Computed values

r2SCAN+rVV10 predicts that a surface Ni atom (bonded to 6 Si, and to Hf of the adsorbate; 1.4 Å below the adsorbate-free surface's top heavy atom; one of 2 alike) beside intact adsorbed HfI4 on clean NiSi(010) surface (indexed in Pnma with b as the shortest axis) (surface coverage 0.89 nm⁻²) (remark: the thin slab distorts; the surface is metastable, as it has a lower form; partly dissociated, with a bond stretched by over 18%; at best metastable, as a reacted form is lower) has a shortest bond length Ni-Si of 2.29 Å, a longest bond length Ni-Si of 2.52 Å and a bond length Ni-Hf (to the adsorbate) of 3.12 Å.